Computed values

At the r2SCAN meta-GGA level, BaPd5(10-11) (space group P6/mmm, hexagonal) (top layer a half layer of Pd, then Pd and Pd) shows a workfunction of 4.29 eV.
According to r²SCAN with HSE06 band edges, Cr replacing Cu (Cr_Cu) in wurtzite-stannite Cu2HgGeS4 (space group Pmn21, orthorhombic) (at the chemical potential limit most favorable to the defect) has an E_form (EF at midgap) of 1.50 eV.
At the r2SCAN meta-GGA level, a neutral Si vacancy defect (Vac_Si) in X2-Y2SiO5 (μ_Si at the Si-rich limit) shows an E_form of 13.48 eV.
According to r2SCAN meta-GGA, CoPd2Pt(100) (space group P4mm, tetragonal) (top layer a half layer of PdPt, then CoPd) has a workfunction of 4.75 eV.